Simulation summary

| compound | case | theory | remark | result |
|---|---|---|---|---|
| w-aluminium nitride | (O_N–Zr_Al) defect complex, charge 0, spin 1, about Cs symmetry, nucleus: O with 3 Al at 1.82 to 1.97 Å and 1 Zr at 2.21 Å, part of the defect, 2.21 Å from the atom with the most spin | DD-PBE0 on HSE06 geometries | the ground state is unsure | isotropic part of the ¹⁷O hyperfine tensor -17.3 MHz; uniaxial hyperfine constant b of the oxygen-17 nucleus (A∥ = a + 2b) -3.79 MHz; eQV_zz/h at the ¹⁷O nucleus 1.72 MHz; site spin magnetisation (Voronoi-cell integration) 0.123 electrons |
| bare (001) surface of monoclinic HfO2 | surface O atom (bonded to Hf, and to C of the adsorbate; 0.7 Å above the adsorbate-free surface's top heavy atom) beside reacted hexafluoroacetylacetone (enol) (split into C5HF6O2 (on Hf and O) and H (on O)), θ = 0.95 nm⁻² | HSE06 ΔSCF on r2SCAN+rVV10 geometries | its lab check passed, but had no case like this; the surface is metastable, as it has a lower form; other products may be lower | O 1s core-level binding energy (CLBE, from the surface's pre-adsorption vacuum level, aligned to one measured peak) 536.69 eV; ΔEB(O 1s) relative to the substrate line 0.65 eV |